| formula | symmetry | case | method | result |
|---|---|---|---|---|
| Nb9SeS8 | R3m | far pair | WC | DOS within ~0.4 eV of EF 0.622 states/eV per atom |
| monoclinic Ga2SSeTe(010) | Cm | film thickness 7.8 Å | HSE06 hybrid DFT | VBM depth below vacuum 6.23 eV |
| trigonal CdZn3Se2Te2 | P3m1 | - | r2SCAN meta-GGA | a 4.223 angstrom; length of lattice vector c 14.05 angstrom |
| orthorhombic RbAuCdS2(001) | Pcca | film thickness 3.5 Å | HSE06 hybrid DFT | calculated min. direct gap 2.617 eV |